DFT results

Q: What does DFT (r2SCAN) give for V_O with 2 added F near the a-SiO₂/a-InGaZnO₄ interface (6.4 Å into the amorphous InGaZnO4 from interface 1) (remark: one site in one model; not checked against measurements)?
A: The passivation energy gain relative to 2 free F atoms (positive = bound), for charge 0 both with and without the added atoms is 9.88 eV.